DFT results

tetragonal NiPd<sub>2</sub>Sc<sub>3</sub> (No. 123), uniaxially strained by -3% along [110], zero transverse strain | OFR2 | DOS within ~0.2 eV of E<sub>F</sub> 0.592 states/eV per atom | axial stress under uniaxial loading (tensile positive) -5.879 GPa
rhombohedral GaIn<sub>3</sub>P<sub>2</sub>Sb<sub>2</sub> (No. 160), biaxially strained by +1.2% in the (0001) plane | PBEsol | DOS within ~0.2 eV of E<sub>F</sub> 0.039 states/eV per atom | energy relative to the unstrained structure 2.829 meV atom⁻¹ | mean in-plane stress σ<sub>∥</sub> (positive = tensile) 1.310 GPa
orthorhombic ordered Sc<sub>0.625</sub>Ga<sub>0.375</sub>N (No. 47) | r2SCAN | calculated bandgap energy 1.09 eV
D03 Mg<sub>3</sub>Y (No. 225) | optB88-vdW | DOS within ~0.2 eV of E<sub>F</sub> 0.471 states/eV per atom | avg. Fermi velocity v<sub>F</sub> 6.167 10⁵ m/s